[transition-state theory on optB88-vdW//r2SCAN+rVV10] amorphous RuO2 film on Ru(0001) bearing 3.8 OH/nm² (model of the native oxide on Ru), reaction [C4H9S]* + MoCl5 → Cl* + [C4H9S]MoCl4 at a full inhibitor layer of butanethiol (bound by BuSH + OH* → C4H9S* + H2O; 3.8 per nm²), 1.57 nm² cell, gas at 10 Pa (remark: not checked against measurements; an unconfirmed saddle; its electronic state is in doubt; one patch of a glass that a learned potential made; the adsorbed precursor is ionized, so this holds only at about one per cell; with estimated vibrations): log10 of the site-normalised net rate (s⁻¹) at 250 °C, parallel reactions not considered = 1.3, log10 of the site-normalised net rate (s⁻¹) at 400 °C, parallel reactions not considered = 2.3, log10 of the site-normalised net rate (s⁻¹) at 550 °C, parallel reactions not considered = 2.9